V_Bi× in Bi3SbSe6 (P2_1/m) (2e site (0.05, 0.25, 0.34), under Bi-rich conditions) was studied in r2SCAN+rVV10, where its formation energy E_f equals 2.48 eV.
Within r²SCAN, V_Ni× in Ni-Ga compound NiGa5 (I4/mcm) (in the nickel-rich limit) is found to have a formation energy E_f of 1.77 eV.